Simulation summary

ωB97M-V//ωB97X-D3(BJ) predicts that gaseous TeOF3⁺ (cation of: trifluorooxotellurium) (remark: a ground state's spin is unsure) has a lowest-energy spin multiplicity of 3. harmonic transition-state theory on optB88-vdW//rev-vdW-DF2 predicts that the reaction CHNH2* → CHNH* + H* on Si-terminated HfSi(210) (axes b < c < a) (remark: the same calculation in rev-vdW-DF2 missed its lab check on barriers) has a log10(k$_{1}$/s⁻¹), forward step, T = 200 °C of 0.1, a log10(k$_{1}$/s⁻¹), forward step, T = 300 °C of 2.4, a log10(k$_{1}$/s⁻¹), forward step, T = 400 °C of 4.0 and a log10(k$_{rev}$/s⁻¹) at 300 °C, per site at unit coverages of 3.0. r2SCAN+rVV10 gives wurtzite AlN with Sc on 16.7% of the cation sites ((0001) film at -1% biaxial strain, one quasi-random Al40Sc8N48 cell) (remark: this method missed its lab check) an ε$_{xx}$^∞ (x ⊥ c) of 4.58 and an optical dielectric constant along the c-axis of 4.79. CCSD(T)//ωB97X-D3(BJ) gives the gas-phase ion-pair formation e⁻ + n-C5H12 → CH3CH2CHCH2CH3⁺ + H⁻ + e⁻ (parent molecule: pentane) (remark: not checked against measurements) a thermodynamic threshold energy at 0 K of 10.61 eV. r2SCAN-D4/SMD//B3LYP-D4 gives ethylenediamine-mediated hydrolysis of the Ge–Si linkage in the SiGe model compound Ge(SiH$_{3}$)(OH)$_{2}$-SiH$_{3}$ under aqueous conditions (associative attack at 1 molar etchant, with 3 more water molecules included explicitly) (remark: this method missed its lab check; ωB97M-V's barriers for Ge and SiGe are far above those from measured etch rates) a free energy of activation ΔG$_{act}$ (25 °C, max. rise from reactants or any prior minimum) of 90.9 kJ mol⁻¹ and a log10 of the per-bond transition state theory rate in s⁻¹ at 25 °C in 1 M etchant of -3.1. RPBE//rev-vdW-DF2 gives Sc2C (P-3m1) (remark: not checked against measurements) a ΔH$_{f}$(298 K), harmonic approximation of -0.451 eV/atom. GGA-PBEsol gives rutile-phase TiO$_{2}$ with 1 substitutional Hf on the Ti sublattice per 8-formula-unit supercell (film orientation: (101), in-plane lattice: clamped to RuO$_{2}$, space group: P$\bar{1}$, axes: ideal rutile cell, single domain, temperature: 0 K, fixed strain) (remark: the same calculation in r2SCAN+rVV10 missed its lab check; for one orientation of the dopants; undoped rutile TiO2 comes out much too soft) a through-thickness large-signal dielectric constant κ for a ±1 MV/cm field swing of 299, an out-of-plane polarization change ΔP$_{⊥}$ under an applied field of 1 MV/cm of 26.41 μC cm⁻² and an out-of-plane W$_{st}$ at 1 MV/cm of 8.09 J/cm³. DD-PBE0 on HSE06 geometries gives the nitrogen vacancy ($\mathrm{V_{N}}$) in 2H-aluminum nitride (charge +2, spin 1/2, about C3v symmetry, nucleus: Al with 4 N at 1.88 to 1.89 Å, 3.14 Å from the atom with the most spin) (remark: the isotropic part lacks core polarization) a ²⁷Al isotropic hyperfine coupling constant of 9.33 MHz and a b(²⁷Al) = (A$_{∥}$ − A$_{iso}$)/2 of 0.39 MHz. GGA-PBEsol gives the (10-14) twin boundary in corundum Al2O3 (remark: not checked against measurements) an ideal work of separation of 2.70 J/m^2. HSE06+rVV10 on r2SCAN+rVV10 geometries gives single V atom on free-standing pristine h-BN monolayer (remark: the same calculation in r2SCAN+rVV10 missed its lab check) an E$_{b}$ at the lowest-energy site, relative to the free atom (positive = bound) of 0.55 eV and a relative energy of the permeation transition state (reference: isolated atom) of 4.95 eV. scalar-relativistic r2SCAN gives a single gas-phase pair of neutral Ga and Tl atoms (energetically most favorable electronic state identified) a highest occupied orbital eigenvalue ε$_{H}$ at 1.4 Å of -5.57 eV, a highest occupied orbital eigenvalue ε$_{H}$ at 1.5 Å of -5.37 eV, a highest occupied orbital eigenvalue ε$_{H}$ at 1.6 Å of -5.20 eV, a highest occupied orbital eigenvalue ε$_{H}$ at 1.8 Å of -4.91 eV, a highest occupied orbital eigenvalue ε$_{H}$ at 2 Å of -4.64 eV and a highest occupied orbital eigenvalue ε$_{H}$ at 2.2 Å of -4.40 eV. r2SCAN+rVV10 gives a freestanding (112)-oriented tetragonal HfO$_{2}$ (P42/nmc) thin film with a thickness of 16 cation layers (indices based on a 3.6 × 3.6 × 5.2 Å unit cell, bare surfaces, symmetry preserved) (remark: not checked against measurements; keeps its phase only while its symmetry is held) an E$_{surf}$ (mean of both faces) of 2.10 J/m^2, a total energy relative to the bulk m-phase (P21/c) of 424.9 meV per cation, a ΔE above the lowest-energy configuration found for the same film of 85 meV per cation and an abs. face-to-face vacuum-level offset of 0.00 eV. r²SCAN gives an interstitial N2 molecule in amorphous In-Ga-Zn oxide (In:Ga:Zn = 10:1:1) (at a site beside a void where it rests at charge 0 as an N2 molecule, with N bonded to In at 2.61 Å, In at 2.63 Å, and N bonded to Zn at 2.23 Å, Fermi level at the conduction band minimum, against N2 gas) (remark: a learned potential made the glass; not checked against measurements; without dispersion; one site in one model) a formation energy of the defect in the 0 charge state of 1.12 eV. rev-vdW-DF2 gives Ta(CH$_{3}$CH(CH$_{2}$)CH$_{3}$)Cl$_{4}$* + H* → TaCl$_{4}$* + CH$_{3}$CH(CH$_{3}$)CH$_{3}$* on the Al-terminated Al$_{3}$Ta(110) surface (remark: this method missed its lab check; a lower minimum lies just before the saddle) an activation energy relative to the separately adsorbed reactants of 0.09 eV. PBE0-D3(BJ)//ωB97X-D3(BJ) predicts that the dissociative attachment of a free electron to FeO$_{2}$ (gas phase, products FeO⁻ and O) (remark: not checked against measurements; a ground state's spin is unsure) has a thermodynamic threshold energy at 0 K of 2.37 eV. DD-PBE0 predicts that the F-for-O substitution in amorphous In-Ga oxide with 3 In to every 1 Ga (O site with Ga–O = 1.97 Å and In–O = 2.12, 2.19, 2.32 Å before defect formation, E$_{F}$ = E$_{CBM}$, chemical potentials from ½F$_{2}$ and ½O$_{2}$) (remark: a learned potential made the glass; not checked against measurements; one site in one model) has a formation energy of the defect in the +1 charge state of -1.29 eV and a formation energy of the defect in the -1 charge state of 0.52 eV. r²SCAN predicts that a Zn atom (bonded to 4 O; 3.06 Å from the defect) at an O vacancy (charge +2; the missing O was bonded to 3 In; nearest metals In at 2.3 Å, In at 2.4 Å, In at 2.7 Å, Ga at 3.0 Å and Zn at 3.1 Å) in amorphous In-Ga-Zn oxide (In:Ga:Zn = 4:2:3) (remark: such values missed their lab check; a learned potential made the glass; includes a lasting rearrangement of the glass) has a ⁶⁷Zn quadrupolar coupling constant C_Q of 22.9 MHz and an asymmetry parameter η of the electric field gradient tensor of 0.30. scalar-relativistic r2SCAN predicts that an isolated pair of neutral O and Hg atoms (lowest electronic state found, head-on collision, by centre-of-mass energy) (remark: not checked against measurements) has a distance of closest approach r$_{0}$ at E = 1 eV of 1.624 angstrom, a distance of closest approach r$_{0}$ at E = 3 eV of 1.514 angstrom, a distance of closest approach r$_{0}$ at E = 10 eV of 1.347 angstrom, a distance of closest approach r$_{0}$ at E = 30 eV of 1.158 angstrom, a distance of closest approach r$_{0}$ at E = 100 eV of 0.923 angstrom and a distance of closest approach r$_{0}$ at E = 300 eV of 0.707 angstrom. r2SCAN+rVV10 gives Al_4 adsorbed on the (2×2) O(hcp)/Ru(0001) surface at 0.25 ML O coverage (remark: the slab's magnetism may be an artefact; this method missed its lab check; reactions weren't searched for, so a lower one may exist) an energy of the surface-bond-breaking configuration relative to the lowest-energy intact configuration of -3.48 eV. ωB97X-D3(BJ) predicts that the first-order saddle point on the gas-phase protolysis pathway from RhCl3 + HCOOH to Rh(HCOO)Cl2 + HCl (triplet path) has a forming H–Cl bond length of 1.34 angstrom and a Mayer bond order between the bond-forming H and Cl atoms of 0.82. ωB97M-V//ωB97X-D3(BJ) gives the dissociation of TaF$_{3}$Cl into TaF$_{3}$ and Cl in the gas phase (remark: not checked against measurements) a bond dissociation energy (BDE) at 0 K of 4.07 eV. HSE06+rVV10 on r2SCAN+rVV10 geometries predicts that single Ca atom on freestanding pristine monolayer 1H-WS$_{2}$ (remark: not checked against measurements; assumes that the spin changes freely) has a through-sheet diffusion barrier from where the atom lands of 7.23 eV. LAK on r2SCAN geometries predicts that an O atom (bonded to 1 In, 1 Ga and 1 Zn; 3.89 Å from the defect) at an O vacancy (charge 0; the missing O was bonded to 2 Ga and 2 Zn; nearest metals Ga at 1.5 Å, Ga at 1.6 Å, Zn at 2.5 Å, Zn at 3.3 Å and Zn at 3.6 Å) in low-density a-InGaZnO$_{4}$ (ρ = 5.24 g/cm³) (remark: such values missed their lab check; a learned potential made the glass) has an oxygen-17 quadrupolar coupling C_Q of 3.68 MHz. B2GP-PLYP-D3(BJ)//ωB97X-D3(BJ) gives the gas-phase ion-pair formation e⁻ + LaCl2(NHMe) → LaCl(NHMe)⁺ + Cl⁻ + e⁻ (remark: not checked against measurements) a thermodynamic threshold energy at 0 K of 7.14 eV. rev-vdW-DF2 gives subsurface S_i in TiSi$_{2}$(111) (C54 phase, Si termination) (axes a < b < c, 1.5 S atoms/nm², most stable site 2.15 to 4.3 Å deep) (remark: the clean surface is partly reconstructed; metastable, as a structure with a displaced host atom lies over 1 eV lower) a signed vertical distance of S above the clean slab's top atoms of -4.61 angstrom, a distance from the sulfur atom to its nearest titanium neighbor of 2.14 angstrom, a distance from the sulfur atom to its nearest silicon neighbor of 2.18 angstrom and an AIM atomic charge q_S of -1.58 e. r²SCAN gives SrTiO$_{3}$ (strontium titanate) (Pm$\bar{3}$m, cubic) (cubic perovskite structure, in tension along [111], other stresses relaxed) (remark: in r2SCAN the structure is unstable, or nearly so, even before it's strained; run without spin, though a magnetic state lies lower at the highest stress) a lateral strain in the [1$\bar{1}$0] direction at 15% elongation of -2.8 %, a lateral strain in the [1$\bar{1}$0] direction at 17.5% elongation of -3.2 %, a lateral strain in the [1$\bar{1}$0] direction at 20% elongation of -3.5 %, a lateral strain in the [1$\bar{1}$0] direction at 22.5% elongation of -3.8 %, a lateral strain in the [1$\bar{1}$0] direction at 25% elongation of -4.0 % and a lateral strain in the [1$\bar{1}$0] direction at 27.5% elongation of -4.2 %. GGA-PBEsol predicts that wurtzite-structure GaN with 8.33% of its cation sites occupied by In (film orientation (0001), +3% biaxial strain, Ga$_{44}$In$_{4}$N$_{48}$ simulation cell, one quasi-random structure) (remark: not checked against measurements) has an ε$_{⊥}$(0) relative to c at fixed strain of 11.61 and a c-axis static dielectric constant, strain-clamped of 12.10. r2SCAN+rVV10 predicts that amorphous Si$_{3}$N$_{4}$ with 4.3 NH$_{2}$ and 4.3 NH per nm², with adsorbed HfI$_{4}$ (coverage 0.86 per nm², reacted: split into HfI3 (on N) and I (on Si), 1 Hf-I bond opened) (remark: not checked against measurements; one small patch, and a learned potential made the glass; the surface is metastable, as it has a lower form; other products may be lower) has a reactive adsorption energy E$_{ads}$ vs. gas-phase adsorbate (more negative = stronger binding) of -2.18 eV. LDA predicts that wurtzite-structure GaN with 41.7% of its cation sites occupied by Y (zero stress, one Ga$_{28}$Y$_{20}$N$_{48}$ special quasirandom structure (SQS)) (remark: not checked against measurements) has a piezoelectrically stiffened longitudinal sound velocity along the c axis of 6.18 km s⁻¹. harmonic transition-state theory on r2SCAN+rVV10//rev-vdW-DF2 gives the elementary step P2_ads → 2 P_ads at the Al-terminated RuAl(100) surface (remark: the same calculation in rev-vdW-DF2 missed its lab check on barriers) a log10(k$_{1}$/s⁻¹), forward step, T = 200 °C of 13.0, a log10(k$_{1}$/s⁻¹), forward step, T = 300 °C of 13.1, a log10(k$_{1}$/s⁻¹), forward step, T = 400 °C of 13.0 and a log10(k$_{rev}$/s⁻¹) at 300 °C, per site at unit coverages of 1.5. transition-state theory on r2SCAN+rVV10 (no better than guessing on published processes) predicts that the initial uptake of tetrakis(dimethylamido)hafnium after the inhibitor butanethiol (100 Pa; a full layer wherever it stays) on clean C54 TiSi$_{2}$(001) versus amorphous HfO$_{2}$ with 6.7 OH groups per nm² (10 Pa precursor partial pressure) (remark: this method missed its lab check on sticking probabilities; first steps on ideal surfaces, not a film's selectivity; one patch of a glass that a learned potential made; the limits are for a further step that takes 1 s or no time; the slab has a lower form; this approach missed its lab check on selectivity; uptake on HfO2 may be too low; uptake on TiSi2(001) is rough) has a lower bound on log₁₀(r_TiSi$_{2}$(001)/r_HfO$_{2}$) at 150 °C of -44.3, a lower bound on log₁₀(r_TiSi$_{2}$(001)/r_HfO$_{2}$) at 250 °C of -38.0, an upper end of the estimated range of log10 of the TiSi$_{2}$(001)-to-HfO$_{2}$ uptake rate ratio at 150 °C of -40.0 and an upper end of the estimated range of log10 of the TiSi$_{2}$(001)-to-HfO$_{2}$ uptake rate ratio at 250 °C of -32.3. DD-RSH-CAM predicts that substitutional hydrogen ($\mathrm{H_{Si}}$) in c-silicon has a nearest-neighbor H-Si distance (charge state +1) of 1.50 angstrom, a hydrogen displacement from the lattice site in the +1 charge state of 0.94 angstrom, a nearest-neighbor H-Si distance (charge state 0) of 1.50 angstrom, a hydrogen displacement from the lattice site in the 0 charge state of 0.96 angstrom, a nearest-neighbor H-Si distance (charge state -1) of 1.57 angstrom and a hydrogen displacement from the lattice site in the -1 charge state of 1.05 angstrom.